Simulation summary

When Al1 Co4 Zr1 (F-43m) is calculated with DFT (r2SCAN), the Zr-site V_zz is 0.00 ×10²¹ V/m², the Co-site V_zz is -4.66 ×10²¹ V/m², the electric field gradient asymmetry η at the cobalt nucleus is 0.00, the magnitude of e²qQ/h at the Co site is 47.3 MHz, the highest-frequency Co NQR line is 10.1 MHz and the Al-site V_zz is 0.00 ×10²¹ V/m².
We ran r2SCAN+rVV10 on Ge1 La8 P3 Te4 (R-3m) and found that its Ge-site V_zz is 1.06 ×10²¹ V/m², its electric field gradient asymmetry η at the germanium nucleus is 0.00, its magnitude of e²qQ/h at the Ge site is 5.02 MHz, its highest-frequency Ge NQR line is 0.836 MHz, its P-site V_zz is 0.44 ×10²¹ V/m² and its electric field gradient asymmetry η at the phosphorus nucleus is 0.89.
We ran DFT (r2SCAN) on Ga2 Nb1 Rh5 Y2 (P4/mbm) and found that its Ga-site V_zz is -2.53 ×10²¹ V/m², its electric field gradient asymmetry η at the gallium nucleus is 0.70, its magnitude of e²qQ/h at the Ga site is 10.5 MHz and its highest-frequency Ga NQR line is 5.65 MHz.
We ran DFT (r2SCAN) on Au4 In1 Ti1 (Pmmm) and found that its Ti-site V_zz is 0.92 ×10²¹ V/m², its electric field gradient asymmetry η at the titanium nucleus is 0.74, its magnitude of e²qQ/h at the Ti site is 5.48 MHz, its highest-frequency Ti NQR line is 1.11 MHz, its In-site V_zz is 0.41 ×10²¹ V/m² and its electric field gradient asymmetry η at the indium nucleus is 0.62.
We ran r2SCAN+rVV10 on Pm1 S4 Si1 Tl1 (P21/m) and found that its Tl-site V_zz is 6.29 ×10²¹ V/m², its electric field gradient asymmetry η at the thallium nucleus is 0.41, its Si-site V_zz is -1.15 ×10²¹ V/m² and its electric field gradient asymmetry η at the silicon nucleus is 0.16.
We ran DFT (r2SCAN) on N6 Ta2 Y3 (I4/mmm) and found that its Ta-site V_zz is 39.9 ×10²¹ V/m², its electric field gradient asymmetry η at the tantalum nucleus is 0.00, its magnitude of e²qQ/h at the Ta site is 3062 MHz and its highest-frequency Ta NQR line is 656 MHz.
We ran DFT (r2SCAN) on Cu2 La3 Sn7 (Cmmm) and found that its Cu-site V_zz is 0.44 ×10²¹ V/m², its electric field gradient asymmetry η at the copper nucleus is 0.16, its magnitude of e²qQ/h at the Cu site is 2.33 MHz and its highest-frequency Cu NQR line is 1.17 MHz.
We ran DFT (r2SCAN) on As1 S1 Sc1 (Pnma) and found that its Sc-site V_zz is 2.97 ×10²¹ V/m², its electric field gradient asymmetry η at the scandium nucleus is 0.17, its magnitude of e²qQ/h at the Sc site is 15.8 MHz, its highest-frequency Sc NQR line is 3.37 MHz, its As-site V_zz is -23.0 ×10²¹ V/m² and its electric field gradient asymmetry η at the arsenic nucleus is 0.27.